Simulation summary

Calculations on Ba1 O9 Sr2 Ti3 in P4/mmm, tetragonal with DFT (r2SCAN) yield a formation energy per atom of -3.5 eV/atom.
Calculations on Au2 Pb1 Sb2 in Cmcm, orthorhombic with r2SCAN+SOC (remark: doubtful: it includes the strain energy of another functional's geometry) yield a formation energy per atom of 0.2 eV/atom.